First-principles data

Q: What does r²SCAN give for Ba2AgScO4 (P4/mmm)?
A: The bulk modulus B0 is 91 GPa.

Q: What does r²SCAN+rVV10 give for AsI3F6 (P-1)?
A: The bulk modulus B0 is 14 GPa.

Task: estimate the r²SCAN result for Mn₂TeSe₂ (Immm).
Answer: bulk modulus B0 43 GPa

Q: What does r²SCAN give for Sr2Zn3In6 (P-62m)?
A: The bulk modulus B0 is 48 GPa.